Computed values

## Ge(OGeH$_{3}$)(OH)$_{2}$–OGeH$_{3}$ + H2O (aqueous Ge–O cleavage, GeO$_{2}$ cluster model), in pure water, 3 extra waters treated explicitly, associative pathway other than the most favorable one found
ωB97M-V/C-PCM//B3LYP-D4 results
remark: this method missed its lab check
Gibbs energy barrier at 25 °C (largest rise from the reactants or any minimum reached first): 70.1 kJ/mol